{"formula": "La₂NiIr₃Ga₄", "sg": "P4̄m2, No. 115", "xc": "r2SCAN", "remark": "metallic, and in good metals electrons carry most of the heat", "bulk over shear modulus": 4.31, "longitudinal sound speed [km/s]": 4.07, "transverse sound speed [km/s]": 1.71, "mean sound speed [km/s]": 1.94, "Debye temperature [K]": 218, "minimum lattice thermal conductivity [W/(m K)]": 0.59}
{"formula": "AgScP₂O₇", "sg": "C2, No. 5", "xc": "r2SCAN", "bulk over shear modulus": 2.74, "longitudinal sound speed [km/s]": 6.96, "transverse sound speed [km/s]": 3.45, "mean sound speed [km/s]": 3.87, "Debye temperature [K]": 502, "minimum lattice thermal conductivity [W/(m K)]": 1.5}
{"formula": "SrAgAu₂Zn", "sg": "I4̄m2, No. 119", "xc": "r2SCAN", "remark": "metallic, and in good metals electrons carry most of the heat", "bulk over shear modulus": 6.10, "longitudinal sound speed [km/s]": 2.96, "transverse sound speed [km/s]": 1.08, "mean sound speed [km/s]": 1.23, "Debye temperature [K]": 130, "minimum lattice thermal conductivity [W/(m K)]": 0.36}
{"formula": "metanatrolite (Na2Al2Si3O10)", "sg": "C2", "xc": "r2SCAN", "bulk over shear modulus": 1.36, "longitudinal sound speed [km/s]": 5.69, "transverse sound speed [km/s]": 3.46, "mean sound speed [km/s]": 3.82, "Debye temperature [K]": 491, "minimum lattice thermal conductivity [W/(m K)]": 1.3}
{"formula": "perovskite LuGaO3", "sg": "Pnma", "xc": "r2SCAN", "bulk over shear modulus": 2.17, "longitudinal sound speed [km/s]": 6.07, "transverse sound speed [km/s]": 3.24, "mean sound speed [km/s]": 3.62, "Debye temperature [K]": 490, "minimum lattice thermal conductivity [W/(m K)]": 1.4}
{"formula": "Sr₃V₂S₈", "sg": "R3̄m, No. 166", "xc": "r2SCAN", "bulk over shear modulus": 3.69, "longitudinal sound speed [km/s]": 4.33, "transverse sound speed [km/s]": 1.93, "mean sound speed [km/s]": 2.18, "Debye temperature [K]": 224, "minimum lattice thermal conductivity [W/(m K)]": 0.54}
{"formula": "Co₂Ti₃P₆TeO₂₄", "sg": "R3, No. 146", "xc": "r²SCAN+U", "bulk over shear modulus": 1.84, "longitudinal sound speed [km/s]": 7.03, "transverse sound speed [km/s]": 3.95, "mean sound speed [km/s]": 4.40, "Debye temperature [K]": 565, "minimum lattice thermal conductivity [W/(m K)]": 1.6}
{"formula": "Ta₂NiSe₇", "sg": "C2/m, No. 12", "xc": "r²SCAN+rVV10", "remark": "metallic, and in good metals electrons carry most of the heat", "bulk over shear modulus": 1.64, "longitudinal sound speed [km/s]": 3.07, "transverse sound speed [km/s]": 1.78, "mean sound speed [km/s]": 1.98, "Debye temperature [K]": 211, "minimum lattice thermal conductivity [W/(m K)]": 0.48}